wz-GaN with a cation-site Y concentration of 33.3%, (0001) film at -2% biaxial strain, one quasi-random Ga32Y16N48 cell, single domain | r2SCAN (remark: not checked against measurements) | piezoelectric tensor component e33: 1.25 C/m² | piezoelectric tensor component e31: -0.75 C/m² | piezoelectric tensor component e15: -0.55 C/m² | piezoelectric stress constant e31,f of a clamped thin film: -1.38 C/m²
wz-AlN with a cation-site Sc concentration of 33.3%, (0001) film at -1% biaxial strain, one quasi-random Al32Sc16N48 cell, single domain | r2SCAN (remark: not checked against measurements) | piezoelectric tensor component e33: 2.06 C/m² | piezoelectric tensor component e31: -0.74 C/m² | piezoelectric tensor component e15: -0.30 C/m² | piezoelectric stress constant e31,f of a clamped thin film: -1.88 C/m²
polar orthorhombic (Pca21) HfO₂ with Sr on 6.25% of the cation sites and compensating vacancies on 3.12% of the O sites, stress-free, one quasi-random Hf30Sr2O62 cell, single domain, axis 1 the long one and 3 along the polarization as counted from fluorite | HSE06 (remark: not checked against measurements) | piezoelectric tensor component e33: -1.23 C/m² | piezoelectric tensor component e31: -1.60 C/m² | piezoelectric tensor component e32: -1.60 C/m² | piezoelectric tensor component e15: -0.42 C/m² | piezoelectric tensor component e24: 0.37 C/m²
wurtzite GaN with Be on 25% of the cation sites and Sn on 25% of the cation sites, stress-free, one quasi-random Ga24Be12Sn12N48 cell, single domain | PBEsol (remark: not checked against measurements) | piezoelectric tensor component e33: 1.06 C/m² | piezoelectric tensor component e31: -0.48 C/m² | piezoelectric tensor component e15: -0.24 C/m² | piezoelectric stress constant e31,f of a clamped thin film: -0.79 C/m²
magnesium- and hafnium-codoped wurtzite Al₀.₆₇Sc₀.₃₃N, with 8.33% and 8.33% of cation sites occupied, respectively, stress-free, one quasi-random Al24Sc16Hf4Mg4N48 cell, single domain | HSE06 (remark: not checked against measurements) | piezoelectric tensor component e33: 3.41 C/m² | piezoelectric tensor component e31: -0.79 C/m² | piezoelectric tensor component e15: -0.17 C/m² | piezoelectric stress constant e31,f of a clamped thin film: -4.09 C/m²
polar orthorhombic (Pca21) Hf₀.₅Zr₀.₅O₂ with Ga on 12.5% of the cation sites and compensating vacancies on 3.12% of the O sites, (001) film at 0% biaxial strain, one quasi-random Hf14Zr14Ga4O62 cell, single domain, axis 1 the long one and 3 along the polarization as counted from fluorite | LDA (remark: not checked against measurements) | piezoelectric tensor component e33: -1.49 C/m² | piezoelectric tensor component e31: -0.81 C/m² | piezoelectric tensor component e32: -1.69 C/m² | piezoelectric tensor component e15: -0.05 C/m² | piezoelectric tensor component e24: 0.78 C/m²
wurtzite GaN with Ca on 4.17% of the cation sites and Ta on 2.08% of the cation sites, stress-free, one quasi-random Ga45Ca2TaN48 cell, single domain | r2SCAN+rVV10 (remark: not checked against measurements) | piezoelectric tensor component e33: 0.87 C/m² | piezoelectric tensor component e31: -0.44 C/m² | piezoelectric tensor component e15: -0.31 C/m² | piezoelectric stress constant e31,f of a clamped thin film: -0.69 C/m²
wurtzite ZnO with Be on 16.7% of the cation sites, stress-free, one quasi-random Zn40Be8O48 cell, single domain | r2SCAN (remark: not checked against measurements) | piezoelectric tensor component e33: 1.14 C/m² | piezoelectric tensor component e31: -0.59 C/m² | piezoelectric tensor component e15: -0.45 C/m² | piezoelectric stress constant e31,f of a clamped thin film: -1.11 C/m²
lithium- and phosphorus-codoped wurtzite AlN, with 16.7% and 16.7% of cation sites occupied, respectively, stress-free, one quasi-random Al32Li8P8N48 cell, single domain | LDA (remark: not checked against measurements; the gap is narrow, which makes responses unsure) | piezoelectric tensor component e33: 2.02 C/m² | piezoelectric tensor component e31: -0.34 C/m² | piezoelectric tensor component e15: -0.18 C/m² | piezoelectric stress constant e31,f of a clamped thin film: -1.17 C/m²
wurtzite Al0.75Sc0.25N with O on 6.25% of the anion sites and compensating vacancies on 2.08% of the cation sites, (0001) film at +3% biaxial strain, one quasi-random Al35Sc12N45O3 cell, single domain | r2SCAN+rVV10 (remark: not checked against measurements) | piezoelectric tensor component e33: 2.90 C/m² | piezoelectric tensor component e31: -0.53 C/m² | piezoelectric tensor component e15: -0.09 C/m² | piezoelectric stress constant e31,f of a clamped thin film: -2.44 C/m²
lithium- and silicon-codoped wurtzite AlN, with 12.5% and 25% of cation sites occupied, respectively, stress-free, one quasi-random Al30Si12Li6N48 cell, single domain | PBEsol (remark: not checked against measurements) | piezoelectric tensor component e33: 1.69 C/m² | piezoelectric tensor component e31: -0.58 C/m² | piezoelectric tensor component e15: -0.29 C/m² | piezoelectric stress constant e31,f of a clamped thin film: -1.10 C/m²
calcium- and titanium-codoped wurtzite Al₀.₇₅Sc₀.₂₅N, with 8.33% and 8.33% of cation sites occupied, respectively, stress-free, one quasi-random Al28Sc12Ti4Ca4N48 cell, single domain | r2SCAN (remark: not checked against measurements) | piezoelectric tensor component e33: 2.29 C/m² | piezoelectric tensor component e31: -0.62 C/m² | piezoelectric tensor component e15: -0.24 C/m² | piezoelectric stress constant e31,f of a clamped thin film: -2.01 C/m²